formula & case & theory & proportion of P 3p character in the extra electron's orbital in the optimised anion structure [%] & proportion of Ru 4d character in the extra electron's orbital in the optimised anion structure [%] & proportion of P 3s character in the extra electron's orbital in the optimised anion structure [%] & proportion of F 2p character in the extra electron's orbital in the optimised anion structure [%] & residual weight of the relaxed anion's extra-electron orbital after projecting out the occupied free-atom shells [%] & RMS orbital radius of the additional electron in the relaxed negative ion [Å] \\
\hline
gaseous Ru(PF3)5 & name: pentakis(trifluorophosphine)ruthenium & ωB97M-V//ωB97X-D3(BJ) & 29 & 27 & 20 & 13 & 8 & 2.1 \\